First-principles data

hafnium oxysulfide (HfOS) in P2₁3, no. 198; PET-OMat-S+D3(BJ) (machine-learned potential); volume 15 Å³ per atom
AlGa₂As₂Sb in P3m1, no. 156; PET-OMat-S (machine-learned potential); volume 26 Å³ per atom
ZnPbS₂ in R3̄m, no. 166, at 6 gigapascals; PET-OMat-S (machine-learned potential); volume 20 Å³ per atom
InGaPAs in R3m, -0.5% biaxial strain in the (0001) plane; DFT-PBEsol; volume 24 Å³ per atom
ordered Sc₀.₈In₀.₂N in I4/mmm, no. 139; DFT-PBE; volume 12 Å³ per atom
ZnCdSeTe in R3m, no. 160, +0.5% uniaxial strain parallel to [11̄00]; DFT-PBEsol; volume 28 Å³ per atom
SnSi3CGe3 in Cm, +2.4% uniaxial strain along [001]; DFT-PBE; volume 21 Å³ per atom
Ga₂InP₃ in P3m1, no. 156, -1% uniaxial strain parallel to [0001]; PET-OMat-S (machine-learned potential); volume 23 Å³ per atom
Sc3InN4 in Pm-3m, at 20 GPa; DFT (LDA); volume 10 Å³ per atom
PF₄I in P4/nmm, no. 129; DFT (LDA); volume 19 Å³ per atom
AlInS₃ in Cm, no. 8; revPBE+D3(BJ); volume 20 Å³ per atom
Zr₂Ge₂SO in P4mm, no. 99; MACE-MPA-0 (machine-learned potential); volume 16 Å³ per atom